First-principles data

Calculations on CeRhPt4Si (space group P4/mmm) with anisotropic Eliashberg theory in r²SCAN yield a r2SCAN superconducting critical temperature from the anisotropic Eliashberg equations of 0.0 K.
With anisotropic Eliashberg theory in r²SCAN, we obtain for LiIr2Si (space group Fm-3m) a r2SCAN superconducting critical temperature from the anisotropic Eliashberg equations of 0.0 K.
With anisotropic Eliashberg theory in r²SCAN, we obtain for Nb6ZnTe (space group Pm-3) a r2SCAN superconducting critical temperature from the anisotropic Eliashberg equations of 12.1 K.
With anisotropic Eliashberg theory in r²SCAN, we obtain for CsC8 (space group P6/mmm) a r2SCAN superconducting critical temperature from the anisotropic Eliashberg equations of 0.3 K.
Calculations on Li2Ti4N5 (space group P-3m1) with anisotropic Eliashberg theory in r²SCAN yield a r2SCAN superconducting critical temperature from the anisotropic Eliashberg equations of 17.2 K.
With anisotropic Eliashberg theory in r²SCAN, we obtain for Li5AgSi2 (space group P-4m2) a r2SCAN superconducting critical temperature from the anisotropic Eliashberg equations of 0.5 K.
With anisotropic Eliashberg theory in r²SCAN, we obtain for Nb12Ge3Sb (space group Fm-3) a r2SCAN superconducting critical temperature from the anisotropic Eliashberg equations of 24.7 K.
With anisotropic Eliashberg theory in r²SCAN, we obtain for ScMo2B4 (space group Immm) a r2SCAN superconducting critical temperature from the anisotropic Eliashberg equations of 1.1 K.
Calculations on ThOs2Ge2 (space group I4/mmm) with anisotropic Eliashberg theory in r²SCAN yield a r2SCAN superconducting critical temperature from the anisotropic Eliashberg equations of 0.3 K.
With anisotropic Eliashberg theory in r²SCAN, we obtain for ScMo2B6 (space group R-3m) a r2SCAN superconducting critical temperature from the anisotropic Eliashberg equations of 7.5 K.
With anisotropic Eliashberg theory in r²SCAN, we obtain for Ac4Bi3Po (space group Pm-3m) a r2SCAN superconducting critical temperature from the anisotropic Eliashberg equations of 0.0 K.
With anisotropic Eliashberg theory in r²SCAN, we obtain for Th2RhAu (space group P21/m) a r2SCAN superconducting critical temperature from the anisotropic Eliashberg equations of 0.8 K.
Calculations on SrPtPb (space group Pnma) with anisotropic Eliashberg theory in r²SCAN yield a r2SCAN superconducting critical temperature from the anisotropic Eliashberg equations of 0.1 K.
Calculations on CeIrPt4Si (space group P4/mmm) with anisotropic Eliashberg theory in r²SCAN yield a r2SCAN superconducting critical temperature from the anisotropic Eliashberg equations of 0.0 K.
Calculations on Pd2AgAu (space group I4/mmm) with anisotropic Eliashberg theory in r²SCAN yield a r2SCAN superconducting critical temperature from the anisotropic Eliashberg equations of 0.0 K.
With anisotropic Eliashberg theory in r²SCAN, we obtain for Tc2RuC (space group P-6m2) a r2SCAN superconducting critical temperature from the anisotropic Eliashberg equations of 1.0 K.
Calculations on Sr2Rh4IrB4 (space group Fmmm) with anisotropic Eliashberg theory in r²SCAN yield a r2SCAN superconducting critical temperature from the anisotropic Eliashberg equations of 5.6 K.
Calculations on NaPt2H6 (space group P4/mmm) with anisotropic Eliashberg theory in r²SCAN yield a r2SCAN superconducting critical temperature from the anisotropic Eliashberg equations of 0.2 K.
With anisotropic Eliashberg theory in r²SCAN, we obtain for Zr6RuPbSe (space group P-6) a r2SCAN superconducting critical temperature from the anisotropic Eliashberg equations of 2.6 K.
Calculations on Pd2GaSi (space group Fm-3m) with anisotropic Eliashberg theory in r²SCAN yield a r2SCAN superconducting critical temperature from the anisotropic Eliashberg equations of 5.3 K.
With anisotropic Eliashberg theory in r²SCAN, we obtain for Th2Pb (space group I4/mmm) a r2SCAN superconducting critical temperature from the anisotropic Eliashberg equations of 0.1 K.
Calculations on Ti3B4 (space group Immm) with anisotropic Eliashberg theory in r²SCAN yield a r2SCAN superconducting critical temperature from the anisotropic Eliashberg equations of 0.0 K.